Mg4Pd5Al (P4/mmm) by r²SCAN => absorptive part of the interband relative permittivity at 0.5 eV 81, absorptive part of the interband relative permittivity at 0.75 eV 33, absorptive part of the interband relative permittivity at 1 eV 20, absorptive part of the interband relative permittivity at 1.25 eV 11, absorptive part of the interband relative permittivity at 1.5 eV 8.2, absorptive part of the interband relative permittivity at 2 eV 7.0
Ca1 Cu2 Mg1 Si2 (P-3m1) by r²SCAN => bandwidth of hyperbolic dispersion 0.00 eV, absorptive part ε2 of the interband dielectric function averaged from 800 to 2500 nm 18
Sb1 Sn3 Zr5 (P63/mcm) by r²SCAN => Bader partial charge averaged over Zr sites 1.13 e, Bader partial charge averaged over Sn sites -1.52 e, Bader partial charge averaged over Sb sites -1.12 e
Ce5 N6 Np1 (C2/m) by r²SCAN => magnetic polarization J 0.42 T, P(EF) 58 %